Simulation summary

Task: estimate the LDA result for Y2ZnIn in Imm2, orthorhombic (remark: doubtful: it includes the strain energy of another functional's geometry).
Answer: structural energy difference relative to the P4/mmm form 97.48 meV/atom

Task: estimate the PET-MAD-S 1.6 (machine-learned potential) result for Ca3MgC4N8 in R-3m.
Answer: frequency of the lowest Γ-point optical mode (negative values denote imaginary frequencies) 99.39 cm-1

Task: estimate the MACE-MPA-0 (machine-learned potential) result for CaMnAl6 in P4/mmm, tetragonal (remark: doubtful: it relaxed to a cell whose proportions differ from the given one's by over 8%).
Answer: polycrystalline shear modulus in the Voigt-Reuss-Hill approximation 32.94 GPa, VRH Young's modulus 85.55 GPa, C11 105.9 GPa, C12 45.10 GPa, C13 56.53 GPa and C33 110.5 GPa

Task: estimate the MGGAC result for Pt4NiCd in P4/mmm, tetragonal (remark: doubtful).
Answer: spin polarisation in the vicinity of the Fermi level -30.53 %

Q: What does PBE+U give for K3MnSi2O7 in P-1, triclinic?
A: The theoretical E_g sampled on the k-grid (possibly larger than the full-zone gap, set to 0 when less than 0.1 eV) is 1.01 eV.

Q: What does r²SCAN+D3(BJ) give for La2Cu2PbSn in P-6m2, hexagonal (+1.6% isotropic strain within the (0001) plane)?
A: The mean density of states in a window of roughly ±0.2 eV centred on E_F is 0.222 states/eV per atom, the strain energy per atom is 5.861 meV/atom and the direction-averaged in-plane stress σ_ip (positive for tension) is 2.356 GPa.

Q: What does SCAN give for Hf5ZrSe8 in P1?
A: The mean density of states in a window of roughly ±0.4 eV centred on E_F is 0.445 states/eV per atom.

Q: What does HSE06 give for CsO2Cl in Cmcm, orthorhombic (+3% isotropic strain within the (100) plane)?
A: The theoretical minimum direct band gap is 4.426 eV, the directionally averaged hole effective mass (harmonic mean) is 2.374 mₑ, the strain energy per atom is 1.727 meV/atom and the direction-averaged in-plane stress σ_ip (positive for tension) is 0.480 GPa.

Q: What does HSE06+D3(BJ) give for W2MoS2Se4 in P3m1, trigonal (remark: doubtful: it includes the strain energy of another functional's geometry)?
A: The formation energy is -0.75 eV per atom.

Task: estimate the HSE03 result for WV3O8 in P2/m.
Answer: theoretical bandgap energy 0.00 eV

Q: What does r2SCAN give for Nb2MoS8 in C2/m, monoclinic?
A: The formation energy is -0.51 eV per atom.

Task: estimate the LMBJ result for TlI-type SnS (+2% biaxial strain in (010), no Poisson relaxation).
Answer: electron band mass 0.27 mₑ
Measurements on unstrained SnS (orthorhombic, Pnma) find an electron mass of 0.45 m_e (density-of-states).